At the r²SCAN level, the (310) surface of Ca3Cu4Zn4 in I-43m shows a surface energy of 1.07 J/m². According to r²SCAN, the (001) surface plane of Lu-Ni compound LuNi in Pnma, no. 62 (non-spin-polarized) has a surface energy of 1.48 J/m². According to r²SCAN, the (0001) surface plane of CsLaAu2As2 (cesium lanthanum gold arsenide) in P6_3/mmc, no. 194 has a surface energy of 0.37 J/m². According to r²SCAN, the (0001) surface of ScMo3N6 in P63/mcm has a surface energy of 2.21 J/m².